Calculated properties

1. LaPdHg in #189, r²SCAN geometry: r²SCAN with spin–orbit coupling + Boltzmann transport with a constant relaxation time (remark: the same calculation in r2SCAN missed its lab check on Hall coefficients for a constant mean free path) ordinary low-field Hall coefficient RH for B ∥ a at 295 K (negative for electrons) -2.64 ×10⁻¹⁰ m³/C, low-field ordinary Hall coefficient RH at 295 K for B ∥ c 3.87 ×10⁻¹⁰ m³/C, orientationally averaged weak-field ordinary Hall coefficient at 295 K -0.469 ×10⁻¹⁰ m³/C
2. LaCoAl4 in Pmma, r2SCAN structure, axes b < c < a: r²SCAN + Boltzmann transport with a constant relaxation time (remark: this method missed its lab check on Hall coefficients for a constant mean free path; a component's sign depends on the scattering that is assumed) ordinary low-field Hall coefficient RH for B ∥ a at 295 K (negative for electrons) 37.8 ×10⁻¹⁰ m³/C, ordinary Hall coefficient R0 at 295 K in a weak field parallel to b (negative for electron-like carriers) 29.8 ×10⁻¹⁰ m³/C, low-field ordinary Hall coefficient RH at 295 K for B ∥ c 61.3 ×10⁻¹⁰ m³/C, orientationally averaged weak-field ordinary Hall coefficient at 295 K 42.9 ×10⁻¹⁰ m³/C